Simulation summary

diffusion of silver along the Σ5 (310)[001] symmetrical tilt grain boundary in body-centered cubic molybdenum; PBEsol (remark: the same calculation in r2SCAN missed its lab check); energy of the segregated solute minus that at its most stable site in bulk Mo: -0.67 eV